{"compound": "rutile TiO2", "space_group": "P42/mnm", "system": "vacancy of O, charge +1, spin 1/2, about Cs symmetry, nucleus: Ti with 6 O at 1.91 to 1.99 Å, 3.51 Å from the atom with the most spin", "method": "DD-PBE0 on HSE06 geometries", "remark": "hardly checked against measurements for such a metal; the defect's images may have set the spin's place; its structure isn't quite that of the measured centre; the orbital term is left out, and may be large", "⁴⁷Ti anisotropic hyperfine coupling b (A∥ = a + 2b) [MHz]": -0.53}
{"compound": "beta-Si₃N₄", "system": "complex formed by hydrogen in an interstitial position and titanium replacing silicon (Hᵢ–Ti_{Si}), charge 0, spin 1/2, about Cs symmetry, nucleus: Ti with 5 N at 1.91 to 2.54 Å and 1 H at 2.32 Å, part of the defect and with the most spin", "method": "DD-PBE0 on HSE06 geometries", "remark": "transition-metal guests' couplings missed their lab check; the orbital term is left out, and may be large", "⁴⁷Ti anisotropic hyperfine coupling b (A∥ = a + 2b) [MHz]": 13.5}
{"compound": "monoclinic HfO₂", "system": "complex formed by an oxygen vacancy and titanium replacing hafnium (VO–TiHf), charge -2, spin 1, on the O site with 4 Hf at a mean 2.20 Å, about C1 symmetry, nucleus: Ti with 6 O at 2.13 to 2.29 Å, part of the defect and with the most spin", "method": "DD-PBE0 on HSE06 geometries", "remark": "transition-metal guests' couplings missed their lab check; the orbital term is left out, and may be large", "⁴⁷Ti anisotropic hyperfine coupling b (A∥ = a + 2b) [MHz]": 3.20}